compound & space group & case & theory & result & expt. \\
\hline
Ti8CdB14Sb & Pmn21 & - & r2SCAN meta-GGA & cell volume per atom 10 Å³/atom & - \\
Mg2S2Cl3 & C2 & - & r2SCAN meta-GGA & magnetization M 0.0 μ_B/atom & - \\
Bi$_{3}$SbSr$_{8}$Te$_{2}$ & C2, monoclinic & V$_\text{Te}$ (q = 0) & r²SCAN+rVV10 & change in total cell magnetization due to one vacancy 0.00 μB & - \\
LiN$_{4}$ScTi$_{2}$ & C2/m, monoclinic & - & HSE06 hybrid DFT & calculated E$_{gap}$ 0.6 eV & - \\
Ir6Pt2B8IBr2 & P-1 & - & DFT (PBEsol) & calculated E$_{gap}$ 0.0 eV & - \\
sodium arsenide & Fm$\bar{3}$m, cubic & - & r²SCAN+rVV10 & shear modulus μ 16 GPa; tensile modulus 41 GPa & - \\
LuO$_{6}$V$_{2}$ & P$\bar{1}$, triclinic & - & r²SCAN+U & formation energy per atom -2.9 eV/atom & - \\
HLiO$_{4}$Te & Pc, monoclinic & - & r²SCAN+D4 & D$_{calc}$ 4.44 g/cm3; energy relative to the most stable decomposition products 35 meV per atom & - \\
Cu2O & C2/m & (311) surface & r²SCAN+U+rVV10 & specific surface energy 0.8 J m-2 & - \\
Al$_{2}$Be$_{12}$Mg$_{3}$N$_{12}$ & P$\bar{3}$1m, trigonal & - & r2SCAN meta-GGA & bulk modulus 212 GPa & - \\
ThOs2P2 & Pnma & - & r2SCAN meta-GGA & magnetization M 0.0 μ_B/atom & - \\
AlAs$_{2}$K$_{2}$Pd$_{5}$ & I4/mmm, tetragonal & - & r2SCAN meta-GGA & shear modulus μ 22 GPa; tensile modulus 55 GPa & - \\
K2LaSb3O10 & P23 & ion: O, by: vacancy, directions: 1 & r²SCAN (on a learned potential's structures, which DFT didn't relax again where its forces were small, with any size correction from that potential's own relaxations) & V_O hopping barrier E$_{mig}$ for the easiest percolating pathway 3.17 eV & - \\
Ruddlesden-Popper BaFe$_{2}$La$_{2}$O$_{7}$ & - & - & r²SCAN+U & magnetization M 0.0 μ_B/atom & - \\
CuNaSnTe$_{2}$ & Pnma, orthorhombic & H$_\text{i}$ & r²SCAN+rVV10, against HSE06's band edges & donor transition level below the conduction band minimum 0.98 eV; defect acceptor level above the valence band edge 0.43 eV; deepest defect level measured from the nearest band edge 0.43 eV; formation energy of H_i⁺ at the VBM 1.29 eV & - \\
λ-tantalum pentoxide & Pbam, orthorhombic & - & r2SCAN meta-GGA & formation energy per atom -3.1 eV/atom & Ta2O5 (phase not stated): formation enthalpy -2050 kJ/mol (298 K) \\
Cl$_{15}$GdLi$_{31}$NO$_{8}$ & P4mm, tetragonal & - & a learned potential, on a structure that the potential relaxed and DFT didn't & V$_{MLIP}$ (MLIP-relaxed geometry, not DFT-relaxed) 13.17 Å³/atom; energy of formation ΔE$_{f}$ from a machine-learned interatomic potential at the geometry optimized with that potential rather than DFT -2.034 eV/atom; MLIP energy above competing phases (MLIP-relaxed structure, no DFT relaxation) 69 meV per atom & - \\
CO$_{32}$Sc$_{7}$V$_{7}$Zr & Cm, monoclinic & - & HSE06 hybrid DFT & magnetization M 0.0 μ_B/atom & - \\
Ge$_{11}$O$_{48}$PbTi$_{12}$ & Cmmm, orthorhombic & - & r2SCAN meta-GGA & D$_{calc}$ 5.35 g/cm3; energy relative to the most stable decomposition products 26 meV per atom & - \\
Ag2WS4 & I-42m & - & r²SCAN+rVV10 & calculated E$_{gap}$ 1.5 eV & - \\
zirconium digermanide & Cmcm, orthorhombic & (001) facet & r2SCAN meta-GGA & specific surface energy 1.2 J m-2 & - \\
MgRh$_{2}$Y$_{2}$ & P4/mbm, tetragonal & - & DFT (PBEsol) & D$_{calc}$ 6.60 g/cm3; energy relative to the most stable decomposition products 56 meV per atom; total DOS at the Fermi energy 0.58 per eV per atom & - \\
BPt$_{24}$Sc$_{8}$ & Pm$\bar{3}$m, cubic & - & r2SCAN meta-GGA & D$_{calc}$ 16.33 g/cm3; energy relative to the most stable decomposition products -1 meV per atom; cohesive energy per atom 6.41 eV/atom; total DOS at the Fermi energy 0.52 per eV per atom & - \\
BiK$_{2}$NbO$_{6}$ & Pmc2$_{1}$, orthorhombic & - & r2SCAN meta-GGA & magnetization M 0.0 μ_B/atom & - \\
KO$_{2}$Y & R$\bar{3}$m, rhombohedral & - & LAK & magnetization M 0.0 μ_B/atom & - \\
Ag$_{14}$Cd$_{6}$GaGdSe$_{14}$Sn$_{6}$Te$_{14}$ & C2, monoclinic & - & r²SCAN+rVV10 & D$_{calc}$ 5.99 g/cm3; energy relative to the most stable decomposition products 74 meV per atom; cohesive energy per atom 3.08 eV/atom & - \\
RuV$_{2}$ & I4/mmm, tetragonal & - & r2SCAN meta-GGA & D$_{calc}$ 8.52 g/cm3; energy relative to the most stable decomposition products -10 meV per atom; cohesive energy per atom 5.59 eV/atom; total DOS at the Fermi energy 0.67 per eV per atom & - \\
Bi$_{2}$Cu$_{4}$Ni$_{12}$PbZn$_{6}$ & P4/mmm, tetragonal & - & r2SCAN meta-GGA & shear modulus μ 29 GPa; tensile modulus 79 GPa & - \\
HI$_{2}$Na$_{3}$ & Immm, orthorhombic & without spin polarization & r²SCAN+rVV10 & D$_{calc}$ 3.29 g/cm3; cohesive energy per atom 2.47 eV/atom & - \\
FeMg$_{2}$N$_{6}$Ti$_{3}$ & Imma, orthorhombic & - & r2SCAN meta-GGA & D$_{calc}$ 4.79 g/cm3; energy relative to the most stable decomposition products 48 meV per atom; cohesive energy per atom 5.59 eV/atom; total DOS at the Fermi energy 0.17 per eV per atom & - \\
Ge$_{7}$Ir$_{2}$Pt & I4/mmm, tetragonal & - & r2SCAN meta-GGA & magnetization M 0.0 μ_B/atom & - \\
ordered TlIn$_{0.75}$Al$_{0.25}$S$_{2}$ & Cc, monoclinic & - & HSE06 hybrid DFT & calculated minimum direct band gap 2.51 eV & - \\